Computed values

Within DD-RSH-CAM, a Cu-for-Hg substitution in Hg₂ZnS₃ (C2) (substituted fraction x = 1/8) is found to have a theoretical gap between the highest occupied and lowest unoccupied levels of 2.676 eV, a total magnetic moment per cell of 1 μ_B and a highest spin moment of any atom of 0.793 μ_B.
P substituting for As in Si3As4 (P-43m) (1 in 16) was studied in PBEsol, where its theoretical gap between the highest occupied and lowest unoccupied levels equals 0.193 eV.
Zn substituting for Cd in CdHgS2 (I-42d) (1 in 8) was studied in LDA, where its theoretical gap between the highest occupied and lowest unoccupied levels equals 0.106 eV.
CdHg₂Te₃ (P3m1) was studied in PBEsol, where its theoretical gap between the highest occupied and lowest unoccupied levels equals 0.000 eV.